trisilylamine adsorbed on bare NiSi(010), in the setting Pnma, whose b is the shortest axis, coverage 0.89 per nm², intact
functional: rev-vdW-DF2
remark: may include a relaxation of the slab itself; partly dissociated, with a bond stretched by over 18%; the thin slab distorts; the surface is metastable, as it has a lower form; at best metastable, as a reacted form is lower in r2SCAN+rVV10
shortest interfacial Si-Ni bond, adsorbate Si to substrate Ni: 2.23 Å

cyclo[C(CH2CH3)(SiH2)CHCHCHCH] adsorbate on the Ni-terminated δ-Ni2Si(100) facet (axes b < a < c)
functional: rev-vdW-DF2
nearest-neighbour Si_ads–Ni_surf distance: 2.28 Å
shortest adsorbate-surface Si-Si bond length: 2.81 Å
nearest-neighbour H_ads–Ni_surf distance: 1.65 Å
nearest-neighbour C_ads–Ni_surf distance: 2.08 Å
longest C–C bond in the adsorbed species: 1.57 Å
intramolecular C–Si bond length of the adsorbed species: 1.94 Å